crystal, case, method, remark, ⁶⁷Zn NMR quadrupolar coupling parameter C_Q [MHz], electric field gradient asymmetry parameter
amorphous InGaZnO4, "Zn atom (bonded to 4 O; 3.29 Å from the defect) at an O vacancy holding one H (charge -1; as H on metal; the missing O was bonded to 1 In, 1 Ga and 1 Zn; nearest metals Ga at 1.8 Å, Zn at 2.1 Å, In at 2.6 Å, Zn at 2.7 Å and Zn at 3.3 Å)", DFT-r2SCAN, "such values missed their lab check; a learned potential made the glass; it may ionize in a larger cell; metals trap two of the electrons, and in HSE06 such forms are almost never as stable as charge +1; includes a lasting rearrangement of the glass", 43.7, 0.73